Computed values

## Sn₂Cu (space group Fm3̄m, no. 225)
r2SCAN results
shear modulus (Hill average): 12.85 GPa
Young's modulus (Hill average): 36.40 GPa
elastic constant C11: 113.3 GPa
elastic constant C12: 51.75 GPa
elastic constant C44: 6.50 GPa
Poisson's ratio (Hill average): 0.416

## LuCaTeSe (space group R3m, no. 160)
PET-OMat-S (machine-learned potential) results
shear modulus (Hill average): 30.27 GPa
Young's modulus (Hill average): 76.40 GPa
elastic constant C11: 92.04 GPa
elastic constant C12: 28.14 GPa
elastic constant C13: 40.10 GPa
elastic constant C33: 80.92 GPa

## Ti3Pt3Ge2Pb (space group I-4m2)
PET-OMAD-S (machine-learned potential) results
shear modulus (Hill average): 57.49 GPa
Young's modulus (Hill average): 152.6 GPa
elastic constant C11: 232.9 GPa
elastic constant C12: 88.68 GPa
elastic constant C13: 120.0 GPa
elastic constant C33: 201.1 GPa

## Al₇P₂As₂Sb₃ (space group R3m, no. 160)
PET-OMat-S (machine-learned potential) results
shear modulus (Hill average): 33.43 GPa
Young's modulus (Hill average): 84.54 GPa
elastic constant C11: 107.3 GPa
elastic constant C12: 35.99 GPa
elastic constant C13: 31.85 GPa
elastic constant C33: 125.0 GPa

## Ga2S2Se (space group Imm2)
PET-OMAD-S (machine-learned potential) results
shear modulus (Hill average): 24.57 GPa
Young's modulus (Hill average): 58.75 GPa
Poisson's ratio (Hill average): 0.196
longitudinal speed of sound in a polycrystal: 3.922 km/s
transverse speed of sound in a polycrystal: 2.412 km/s
elastic Debye temperature: 281.9 K

## NaSrBa₂ (space group Pmmm, no. 47)
PET-MAD-S 1.6 (machine-learned potential) results
remark: doubtful: it relaxed to a cell whose proportions differ from the given one's by over 8%
shear modulus (Hill average): 5.55 GPa
Young's modulus (Hill average): 13.65 GPa
Poisson's ratio (Hill average): 0.229
longitudinal speed of sound in a polycrystal: 2.328 km/s
transverse speed of sound in a polycrystal: 1.380 km/s
elastic Debye temperature: 119.8 K

## Ca2AuSb (space group P4/mmm)
PET-OMat-S (machine-learned potential) results
shear modulus (Hill average): 23.64 GPa
Young's modulus (Hill average): 59.83 GPa
elastic constant C11: 75.43 GPa
elastic constant C12: 28.12 GPa
elastic constant C13: 29.07 GPa
elastic constant C33: 60.84 GPa

## Al₆TiLu (space group P6̄m2, no. 187)
PET-OMat-S (machine-learned potential) results
shear modulus (Hill average): 56.20 GPa
Young's modulus (Hill average): 137.6 GPa
elastic constant C11: 155.5 GPa
elastic constant C12: 46.29 GPa
elastic constant C13: 51.15 GPa
elastic constant C33: 140.9 GPa